DFT results

Zr5GaBi (I4/mmm) was studied in DFT-r2SCAN, where its net magnetic moment μ equals 0.00 μB per atom. ScSiSe (P-3m1) was studied in r2SCAN+rVV10, where its bulk modulus equals 43 GPa. ZrSr3Se5 (C2/m) was studied in r2SCAN+rVV10, where its crystallographic density D_x equals 4.39 g/cm^3, its signed distance to the hull of all other phases (positive above) equals 43 meV per atom and its E_coh equals 4.89 eV per atom. Within DFT-r2SCAN, the (301) facet of Au3Os5Ta24 (Im-3) is found to have a specific surface energy of 3.06 J m⁻². The (110) facet of rock-salt MgPo was studied in DFT-r2SCAN (remark: perhaps lowered by a distortion), where its specific surface energy equals 0.32 J m⁻². Within DFT-r2SCAN, Ni5B3 (C2/c) is found to have an E_form of -0.28 eV per atom. Within DFT-r2SCAN, BeGe2Sb2 (C2/m) is found to have a net magnetic moment μ of 0.00 μB per atom. MgMnSiO4 (Pnma) was studied in r2SCAN+U+rVV10, where its E_form equals -2.84 eV per atom. Within DFT-r2SCAN, LaAu2InO4 (P-1) is found to have a net magnetic moment μ of 0.00 μB per atom. Within r2SCAN+rVV10, AuSbTe3 (P21/m) is found to have an average volume per atom of 27.9 Å3/atom. Li4Fe3CoAs4 (P-42m) was studied in DFT-r2SCAN, where its E_form equals -0.40 eV per atom. Mo4CrO15 (P1) was studied in r2SCAN+rVV10, where its net magnetic moment μ equals 0.00 μB per atom. Within DFT-r2SCAN, SrIn2GeO6 (I41/acd) is found to have a net magnetic moment μ of 0.00 μB per atom. Mg2Zn2SiN4 (Pbca) was studied in DFT-r2SCAN, where its average volume per atom equals 11.8 Å3/atom. Al2SiO5 (P42/mnm) was studied in DFT-r2SCAN, where its crystallographic density D_x equals 2.47 g/cm^3, its signed distance to the hull of all other phases (positive above) equals 232 meV per atom and its E_coh equals 6.23 eV per atom. When Al2SiO5 (andalusite, Pnnm) is measured, the density is 3.15 g/cm³ (specific gravity of mineral). SrI2 (P42/mnm) was studied in diffusion Monte Carlo on cohesion (with LDA's fixed nodes), where its cohesive energy E_coh from diffusion quantum Monte Carlo equals 3.46 eV per atom. As measured, SrI2 (Pbca) has a cohesive energy of 225.5 kcal/mol.